Computed values

| compound | space group | method | average volume per atom [Å³/atom] |
|---|---|---|---|
| cubic iron gallium germanide FeGaGe | F-43m | r²SCAN | 15 |